DFT results

interstitial H in amorphous Ga-Zn oxide (Ga:Zn = 1:1), 162-atom sample no. 4
functional: r2SCAN + transition-state theory
remark: a learned potential made the glass; not checked against measurements
ratio of the proton's diffusivity to the deuteron's (at 100 °C): 2.1
ratio of the proton's diffusivity to the deuteron's (at 200 °C): 2.0

amorphous indium gallium zinc oxide (In:Ga:Zn = 2:2:1 in atomic ratio) with interstitial hydrogen, realization no. 8 of the 168-atom cell
functional: r2SCAN + transition-state theory
remark: a learned potential made the glass; not checked against measurements
ratio of the proton's diffusivity to the deuteron's (at 100 °C): 1.3
ratio of the proton's diffusivity to the deuteron's (at 200 °C): 1.2
ratio of the proton's diffusivity to the deuteron's (at 300 °C): 1.2
ratio of the proton's diffusivity to the deuteron's (at 400 °C): 1.2

amorphous indium hafnium zinc oxide (In:Hf:Zn = 3:1:2 in atomic ratio) with interstitial hydrogen, realization no. 6 of the 145-atom cell
functional: r2SCAN + transition-state theory
remark: a learned potential made the glass; not checked against measurements
ratio of the proton's diffusivity to the deuteron's (at 100 °C): 2.0
ratio of the proton's diffusivity to the deuteron's (at 200 °C): 1.7
ratio of the proton's diffusivity to the deuteron's (at 300 °C): 1.6
ratio of the proton's diffusivity to the deuteron's (at 400 °C): 1.5

amorphous indium gallium zinc oxide (In:Ga:Zn = 3:1:1 in atomic ratio) with interstitial hydrogen, realization no. 2 of the 168-atom cell
functional: r2SCAN + transition-state theory
remark: a learned potential made the glass; not checked against measurements
ratio of the proton's diffusivity to the deuteron's (at 100 °C): 2.1
ratio of the proton's diffusivity to the deuteron's (at 200 °C): 1.9